DFT results

Ba2Sr3Ge2N6 (C2/c), (001)-oriented surface by r2SCAN meta-GGA -> surface energy 0.87 J/m²
Sc2SbTe (R-3m) by r2SCAN meta-GGA -> net magnetic moment 0.00 μB per atom
Ca5MgZn8O2N8 (R-3m), gap: own, wavelength: 193, period: 100, width: 30, height: 150 by Meep, on r2SCAN -> wire-grid extinction ratio at 193 nm 36.8 dB, wire-grid transmittance at 193 nm 29 %
Zn3CrN4 (Pmn21) by Boltzmann equation in the hybrid HSE06 -> share of the lattice thermal conductivity that is tunnelling between modes at 300 K by the Boltzmann equation in HSE06 0.97 %, ratio of the best direction's lattice thermal conductivity to the worst's at 300 K by the Boltzmann equation in HSE06 1.13, lattice thermal conductivity in its worst direction at 300 K by the Boltzmann equation in HSE06 25.16 W/(m K), mean width of the phonons, as a share of their frequency, at 300 K by the Boltzmann equation in HSE06 1.91 %, mean lattice thermal conductivity in HSE06 at 300 K 26.6 W/(m K)
Ta3WN4 (P-6m2) by r2SCAN meta-GGA -> density 15.32 g/cm³, energy above competing phases 96 meV/atom, cohesive energy 7.42 eV/atom, states at Fermi level 0.37 per eV per atom
theta-tantalum nitride by r2SCAN meta-GGA -> density 15.03 g/cm³, energy above competing phases 22 meV/atom, cohesive energy 7.71 eV/atom [experiment: TaN (hexagonal, P-62m): cohesive energy 7.8 eV per atom (atomization enthalpy at 298 K, thermochemical cycle); TaN (phase not stated): density 13.7 g/cm³ (bulk)]
Nb2Ni (P42/mnm), (100) surface by r2SCAN meta-GGA -> surface energy 2.66 J/m²
Cr5C4N (Amm2), (001) surface, no spin by DFT (PBEsol) -> surface energy 3.78 J/m²
LiNiAsO4 (Pnma) by r2SCAN+U -> net magnetic moment 0.00 μB per atom
TiNbS (P4/nmm) by rev-vdW-DF2 -> net magnetic moment 0.00 μB per atom
MnGe2O6 (Pnnm) by HSE06 hybrid DFT -> net magnetic moment 0.00 μB per atom
BIBO (bismuth triborate) by HSE06 hybrid DFT -> net magnetic moment 0.00 μB per atom
Sr2Ni5Ge3 (R-3m), (10-17)-oriented surface, no spin by r2SCAN meta-GGA -> work function 3.66 eV
protactinium monocarbide (P63/mmc) by r2SCAN meta-GGA -> shear modulus 90 GPa, Young's modulus 233 GPa
alpha-platinum dioxide (P-3m1) by rev-vdW-DF2 -> volume 11.8 Å³ per atom
HfTi2B6 (P6/mmm) by phonons alone in r2SCAN, at 300 K -> mean free path of electrons at 300 K in r2SCAN 37.9 nm
CdZnGe2P4 (I-4) by HSE06+D3 -> formation energy -0.18 eV per atom
LaNb3O8 (Pmma) by r2SCAN meta-GGA -> formation energy -3.02 eV per atom
Cs2SrCdBiAs (Pmc21) by PBE0 -> formation energy -0.64 eV per atom
Cd4ZnSe5 (R3m) by an independent-particle absorption spectrum (r2SCAN, shifted to HSE06's gap) -> theoretical height of the onset of absorption above the band gap 0.05 eV, birefringence at 589 nm 0.050, refractive index at 589 nm 2.70
MnCd2In4Pb2 (P-1) by r2SCAN meta-GGA -> density 8.47 g/cm³, energy above competing phases 63 meV/atom, cohesive energy 2.25 eV/atom, states at Fermi level 0.42 per eV per atom
LiCuSb (P3m1), no spin by r2SCAN meta-GGA -> volume 17.9 Å³ per atom
VW3Se5S3 (R3m) by r2SCAN+rVV10 -> largest atomic moment 0.41 μB, magnetisation 0.03 T, size of the spin polarisation at Fermi level 25 %, lead of parallel spins over the best other order 4 meV per magnetic atom
BaAcH4 (P4/mmm) by G0W0@r2SCAN -> lifetime of electrons at 2 eV by G0W0 2.7 fs, inelastic mean free path of electrons at 2 eV by G0W0 1.0 nm, inelastic mean free path of electrons at 5 eV by G0W0 0.5 nm
Ge3SiTe6 (P1) by r2SCAN's bands fitted to HSE06's (with spin-orbit coupling) -> band gap of the bands used, in HSE06 with spin-orbit coupling 1.64 eV
InGa4Al5Sb8As2 (P2), (12-3)-oriented surface by r2SCAN meta-GGA -> surface energy 0.61 J/m²
CuHg2AlTe4 (Pmn21) by derived from AMSET without the carriers' screening of phonons (r2SCAN's bands fitted to HSE06's, with spin-orbit coupling), and from the phonons' Boltzmann equation (r2SCAN+rVV10) -> peak figure of merit with electrons at 300 K for the calculated lattice 0.09
AgScSe2 (Fd-3m), (210)-oriented surface by r2SCAN meta-GGA (remark: perhaps lowered by a distortion) -> surface energy 0.45 J/m²
AlCrV2O8 (C2/m) by r2SCAN+U -> shear modulus 67 GPa, Young's modulus 178 GPa
Er2Au2Sn (P42/mnm) by r2SCAN meta-GGA -> density 12.49 g/cm³, energy above competing phases 38 meV/atom, states at Fermi level 0.28 per eV per atom
Ca2BiMnTe4 (Imma) by r2SCAN meta-GGA -> volume 31.3 Å³ per atom
Mn2FeH5 (P4/nmm) by r2SCAN meta-GGA -> formation energy -0.03 eV per atom